DFT results

TiN(111), with a full layer of NH in the places of the next N, reaction N-H* + MoF6 → N-MoF5* + HF, 0.93 nm² cell by rev-vdW-DF2//r2SCAN+rVV10 (remark: r2SCAN+rVV10 missed its lab check on barriers; crowded by its periodic images; the adsorbed molecule is an ion) → E_a from the adsorbed state 1.75 eV
non-crystalline HfO₂ with 6.7 surface OH groups per square nanometer, reaction C2F3O2* + H2O → CF3COOH + OH* at a full inhibitor layer of CF3COOH (bound by CF3COOH + OH* → C2O2F3* + H2O; 4.2 per nm²), simulation cell cross-section 1.19 nm² by ωB97M-V//r2SCAN+rVV10 (remark: r2SCAN+rVV10 missed its lab check on layers' densities and losses; a higher saddle may lie on the way; one patch of a glass that a learned potential made) → E_a from the adsorbed state 1.69 eV, saddle-point energy relative to the isolated reactants 0.41 eV